First-principles data

Within DFT (r2SCAN), a Ga atom (bonded to 4 O; 3.52 Å from the defect) at an O vacancy holding two H (charge +2; as one H on metal and a hydroxyl; the missing O was bonded to 3 In and 1 Zn; nearest metals In at 1.8 Å, Zn at 2.0 Å, In at 2.4 Å, In at 2.6 Å and Ga at 3.5 Å) in amorphous InGaZnO4 (remark: such values missed their lab check; a learned potential made the glass; includes a lasting rearrangement of the glass) is found to have a ⁷¹Ga quadrupolar coupling constant C_Q of -10.5 MHz and an asymmetry parameter of the nuclear quadrupole interaction of 0.73.